RuH [Fm-3m], (001) surface, 11.9 Å film / GGA-PBEsol / workfunction: 5.18 eV